Within PBE+D3(BJ), a freestanding sheet of orthorhombic Sb2Te3 (antimony telluride) [Pnma, No. 62] (1 layer) is found to have an EA of 4.0 eV.
Within DFT (PBE), the (11-20) surface of In2AlAs3 [P3m1] (6.4 Å film) is found to have an EA of 4.6 eV.
Within r2SCAN+rVV10, a (0001) slab of MgTiO3 (magnesium titanate) (about 9 Å thick) is found to have an EA of 2.2 eV.
A freestanding sheet of rhombohedral SnBiSbTe4 [R3m, No. 160] (1 layer) was studied in DFT-LDA, where its EA equals 4.5 eV.
The (110) face of cubic ZrPtGe [F-43m, No. 216] (8.7 Å film) was studied in DFT (r2SCAN), where its EA equals 3.9 eV.
A freestanding sheet of monoclinic ZrTi2SnS8 [P2, No. 3] (1 layer) was studied in DFT-LDA (remark: doubtful: the cell's symmetry or starting geometry may have kept it from a lower structure), where its EA equals 6.2 eV.
The (110) face of CsCl-type potassium iodide (6.1 Å film) was studied in HSEsol, where its EA equals 1.8 eV. As measured, KI (Fm-3m) has an electron affinity of 1.2 eV.
A (111) slab of CaF2 (calcium fluoride) (about 13 Å thick) was studied in DFT (PBEsol), where its EA equals 1.4 eV.
A freestanding sheet of beta-gallium telluride (1 layer) was studied in DFT-LDA, where its EA equals 3.8 eV.
The (110) face of beta-gallium nitride (9.5 Å film) was studied in DFT (PBEsol), where its EA equals 4.2 eV. Measurements on GaN (P63mc) find an electron affinity of 4.1 eV.
A freestanding sheet of monoclinic BiSbSeTe2 [C2/m, No. 12] (2 layers) was studied in PBE+D3, where its EA equals 4.5 eV.
Within revPBE+D3, a sheet of SnGeS2Se2 (remark: doubtful) is found to have an EA of 5.4 eV.